formula, space group, system, functional, density of states N(E) averaged over approximately E_F ± 0.2 eV [states/eV per atom]
NbTa2Mo, "F-43m, no. 216", constrained to the NbW2Mo lattice, HISS, 0.830